Calculated properties

orthorhombic Ag$_{2}$GeTe$_{3}$ in Imm2, no. 44; r2SCAN+rVV10; band center ε_5s − E$_{F}$ of occupied Te states -11.46 eV; Te 5p orbital occupancy per atom 4.4; band center ε_5p − E$_{F}$ of occupied Te states -2.90 eV
monoclinic Y$_{4}$ZnPTe$_{2}$ in P2/m, no. 10; r2SCAN+rVV10; band center ε_5s − E$_{F}$ of occupied Te states -12.18 eV; Te 5p orbital occupancy per atom 4.5; band center ε_5p − E$_{F}$ of occupied Te states -3.80 eV
orthorhombic BaGaBi$_{3}$ in Pmn2$_{1}$, no. 31; r2SCAN+rVV10; band center ε_6s − E$_{F}$ of occupied Bi states -10.97 eV; Bi 6p orbital occupancy per atom 3.4; band center ε_6p − E$_{F}$ of occupied Bi states -2.67 eV
monoclinic Y$_{4}$BiSeS$_{2}$ in P2/m, no. 10; r2SCAN; band center ε_4p − E$_{F}$ of occupied Se states -4.68 eV; S 3p orbital occupancy per atom 4.6; band center ε_3p − E$_{F}$ of occupied S states -5.55 eV